First-principles data

Calculations on one CO2 molecule in low-density a-SiO$_2$ (at the migration bottleneck of one glass model, centred 2.91 Å from the nearest atom before gas insertion, tightest contact 2.93 Å from guest O to host O) with transition-state theory on r2SCAN+rVV10 (remark: not checked against measurements; the glass is a bond-switching model; may hold only below about 10^4 Pa; one of the path's saddles is unconfirmed, so the barrier may be too low; the top is approximate, as no saddle converged; uncertain by an order of magnitude or more; a real film may be far more permeable) yield a log10 of that cell's dilute-gas permeability in mol/(m s Pa) at 25 °C of -9.7.
With r2SCAN molecular dynamics, we obtain for the recoil ejection of OH from the surface of fluorinated monoclinic HfO2(001), with 7.6 bridging F per nm², then modified (added HF: 0.9 per nm²) (kick along the outward normal to the group OH as a whole, which has 2 O-Hf bonds to the surface and whose O lies 0.96 Å below the highest atom, 1.06 nm² cell at 0 K) (remark: not checked against measurements; the threshold for a recoil of one of its atoms alone could be quite different) a minimum recoil kinetic energy needed to escape the surface of 7.26 eV and a threshold recoil energy normalized to the frozen-atom removal energy of 1.13.
Calculations on Ti(CH3NCH2)(N(CH3)2)2Cp adsorbed on Si/Ti-terminated C54-TiSi2(131) (axes a < b < c) with rev-vdW-DF2 (remark: a bond is so stretched that an adsorbate may be little more than its pieces) yield a net charge of the adsorbed species by Bader analysis of -1.13 e, an adsorption-induced work function shift Δφ for a surface area of 1.84 nm² per adsorbate of -0.63 eV and a highest harmonic wavenumber of the adsorbate of 3157 1/cm.
With r2SCAN with HSE06 band edges, we obtain for Dy-site Ce in cubic Dy$_2$O$_3$ (8a site, CN = 6 (O), d$_{avg}$ = 2.28 Å) (remark: a charge may not be stable; not checked against measurements) a lowest stable charge state of -1 e.